Relaxed structures from a DFT study of Al on Zr's site next to Si on Zr's site in ZrO2 (P21/c)

They can include metastable forms, forms that only their symmetry keeps from distorting, and reference structures, such as a clean host or a free molecule. Many lattices were held, and may come from another functional. Learned potentials proposed many of the starting structures, and made any amorphous part.

A supercell with the defect (1 Al, 96 O, 1 Si and 46 Zr atoms, net moment 1 μB), relaxed in HSE06:
144
Lattice="-4.2917 -10.4497 -5.2508 4.2917 -10.4497 5.2508 -11.1685 5.2249 5.2802" pbc="T T T"
Zr -3.435 -10.267 -3.721
O -4.96 -9.09 -2.781
O -4.493 -6.544 -2.478
O -4.381 -11.678 -2.294
O -2.499 -14.726 -1.869
O -7.772 -9.539 -1.855
O -2.619 -9.526 -1.862
O -2.578 -4.274 -1.852
Zr -6.097 -10.655 -1.472
Zr -6.034 -5.433 -1.494
Zr -3.8 -13.37 -1.081
Zr -3.804 -8.057 -1.107
Zr -8.968 -8.047 -1.081
O -2.115 -17.373 -0.762
O -2.105 -12.166 -0.765
O -7.282 -12.137 -0.763
O -7.256 -6.917 -0.766
O -2.12 -6.929 -0.785
O -12.489 -6.879 -0.711
O -0.194 -14.45 -0.126
O -10.526 -9.176 -0.125
O -5.386 -9.174 -0.134
O -0.245 -9.199 -0.137
O -10.53 -3.971 -0.096
O -5.206 -3.92 -0.106
O -5.396 -14.401 -0.047
O -10.091 -6.51 0.14
O -4.947 -11.718 0.156
O -4.929 -6.467 0.156
O -2.804 -3.228 0.746
Si -1.814 -1.902 0.741
O -3.017 -14.024 0.781
O -8.185 -8.749 0.787
O -3.056 -8.74 0.787
O -13.398 -3.539 0.806
O -8.164 -3.54 0.789
O -0.177 -1.661 0.879
Zr -1.387 -18.051 1.122
Zr -6.499 -12.852 1.13
Zr -1.338 -12.844 1.087
Zr -11.665 -7.623 1.127
Zr -6.486 -7.597 1.12
Zr -1.329 -7.629 1.103
Zr -11.682 -2.408 1.105
Zr -6.483 -2.372 1.11
Zr 0.913 -15.472 1.512
Zr -9.393 -10.233 1.538
Zr -4.25 -10.23 1.535
Zr 0.917 -10.218 1.503
Zr -9.403 -5.005 1.544
Zr 0.873 -4.968 1.52
Zr -4.3 0.267 1.512
Zr -4.26 -15.462 1.562
Zr -4.185 -4.967 1.553
O -2.543 -11.372 1.848
O -2.511 -6.072 1.805
O -7.684 -0.903 1.841
O -2.499 -0.87 1.812
O -2.543 -16.604 1.888
O -7.692 -11.355 1.856
O -12.884 -6.149 1.875
O -7.7 -6.145 1.87
O -5.805 -14.333 2.544
O -0.643 -14.328 2.505
O -10.938 -9.118 2.513
O -5.799 -9.084 2.504
O -0.654 -9.143 2.493
O -10.969 -3.887 2.516
O -5.787 -3.861 2.494
O -5.811 1.365 2.497
O -0.191 -11.793 2.736
O -0.215 -6.624 2.748
O -0.558 -3.996 2.666
O -5.373 -17.004 2.77
O -10.509 -11.827 2.765
O -5.359 -11.793 2.774
O -10.525 -6.567 2.771
O -5.328 -6.512 2.771
O -10.515 -1.337 2.758
O -5.35 -1.319 2.754
O 1.748 -9.481 3.343
O -3.443 -14.758 3.428
O -8.614 -14.743 3.398
O -8.624 -9.552 3.433
O -3.472 -9.547 3.415
O -8.621 -4.315 3.408
O -3.448 -4.281 3.386
O -8.609 0.945 3.377
Zr -12.06 -10.697 3.732
Zr -1.773 -10.666 3.721
Zr -12.095 -5.461 3.748
Zr -1.718 -5.413 3.725
Zr -6.932 -0.217 3.737
Zr -6.95 -15.912 3.759
Zr -6.943 -10.697 3.757
Zr -6.936 -5.445 3.753
Zr -12.057 -0.247 3.757
Zr 0.519 -13.242 4.072
Zr 0.512 -8.09 4.119
Zr -9.886 -13.373 4.177
Zr -4.676 -13.29 4.173
Zr -9.821 -8.063 4.172
Zr -4.676 -8.058 4.165
Zr -9.845 -2.832 4.161
Zr -4.684 -2.832 4.166
Zr -9.853 2.328 4.166
O 2.256 -11.885 4.433
O -8.144 -12.189 4.48
O -2.952 -12.168 4.474
O -8.121 -6.929 4.498
O -2.982 -6.918 4.468
O -8.136 -1.69 4.466
O -11.342 -14.756 5.018
O -6.232 -9.201 5.126
O -1.092 -9.169 5.12
O -6.238 -3.963 5.126
O -11.261 1.117 5.056
O -10.956 -11.806 5.419
O -5.796 -11.747 5.392
O -0.613 -11.693 5.37
O -10.935 -6.515 5.398
O -0.632 -6.479 5.388
O -10.945 -1.344 5.412
O -5.799 -1.271 5.384
O -5.806 -6.515 5.468
O -3.891 -8.758 6.017
O 1.239 -8.751 6.026
O -9.057 -3.531 6.003
O -3.916 -3.538 6.042
O -9.019 1.672 6.033
O -9.065 -8.729 6.074
Zr -2.217 -7.59 6.337
Zr -7.389 -7.584 6.437
Zr -7.379 -2.384 6.365
Zr -5.115 -10.224 6.757
Zr -5.139 -5.003 6.823
O -8.566 -11.359 7.096
O -3.447 -6.166 7.141
O -8.545 -6.076 7.13
O -8.578 -0.935 7.122
O -6.65 -9.092 7.726
O -6.742 -3.911 7.75
O -6.364 -6.498 8.257
Al -7.856 -5.271 8.736
